DFT results

| Compound | Symmetry | System | Functional | Result | experiment |
|---|---|---|---|---|---|
| Ca2PrAs2Br | P-3m1 | temperature: 300 | r2SCAN+rVV10 | lattice thermal conductivity along [001] at room temperature obtained by solving the BTE with r2SCAN force constants 1.23 W/(m·K) | - |
| LiAuGe2Cl6 | Pa-3 | - | r²SCAN | shear modulus 9 GPa; Young's modulus of elasticity 21 GPa | - |
| Na2MgSn | P63/mmc | - | r2SCAN+rVV10 | shear modulus 22 GPa; Young's modulus of elasticity 51 GPa | - |
| scandium polonide | Fm-3m | - | r²SCAN | mass density 7.52 g/cm^3; energy above the convex hull of competing phases 116 meV per atom; cohesive energy per atom 3.97 eV per atom; Fermi-level density of states 0.88 per eV per atom | - |
| YCu2ScTe4 | P2/m | - | r2SCAN+rVV10 | ΔHf -1.0 eV per atom | - |
| MgTcC2 | R-3m | - | revTPSS | net magnetization 0.0 μB per atom | - |
| PtGeSe | P2_13 | - | r2SCAN+rVV10 | mass density 10.46 g/cm^3; energy above the convex hull of competing phases 21 meV per atom; cohesive energy per atom 4.90 eV per atom | PtGeSe (Pca21): density 10.57 g/cm³ (X-ray density) |
| γ-trititanium pentaoxide | C2/c | - | PBEsol+U | static dielectric constant 39 | - |
| cryptohalite (ammonium fluosilicate) | Fm-3m | - | rev-vdW-DF2 | ΔHf -1.6 eV per atom | formation enthalpy -2681.7 kJ/mol (298 K) |
| Ti3GaC2 MAX phase | - | - | r²SCAN | mass density 5.26 g/cm^3; energy above the convex hull of competing phases -9 meV per atom; cohesive energy per atom 6.28 eV per atom; Fermi-level density of states 0.28 per eV per atom | - |
| rubidium germanium triiodide | R3m | - | HSE06 | calculated E_gap 3.8 eV | - |
| Fe3Ni | P4/mmm | - | r²SCAN | maximum magnetic moment on an individual atom 2.90 μ_B; magnetization 2.27 T; abs(P(EF)) 57 %; energy by which FM order is favored over the best competing order 69 meV per magnetic atom | - |
| Ga5Bi2 | R-3m | - | r2SCAN+D4 | current spin polarization P (majority minus minority) 0.00 %; root mean square Fermi velocity 10.68 10⁵ m/s; a-axis plasma frequency 9.01 eV; plasma frequency along the b axis 9.01 eV; plasma frequency along the c axis 4.16 eV; ωp,min over all directions 4.16 eV | - |
| HgIn6Te4 | P-1 | - | r2SCAN+rVV10 | ΔHf -0.2 eV per atom | - |
| Cd3Zn17O20 | P-4 | - | HSE06 | calculated E_gap 2.1 eV | - |
| Sc2TiN3 | I4/mmm | double counting: following, bands: r2scan, kelvin: 600, wavelength: 633 | r2SCAN+DMFT at 600 K with no U on the anions | paramagnetic gap from the DMFT optics calculation 0.0 eV; DMFT reflectance at 633 nm 10 %; α(633 nm) from DMFT 10.5 per μm; conductivity spectral weight from 0 to 0.5 eV in DMFT, normalised to its band-theory value 97 %; DMFT solar absorptance of a flat metal surface 54 %; visible light transmittance of a 10 nm film (DMFT) 73 % | - |